Computed values

B2 Ni1 Y1 in #63
functional: DFT-r2SCAN
net magnetization: 0.00 μB/atom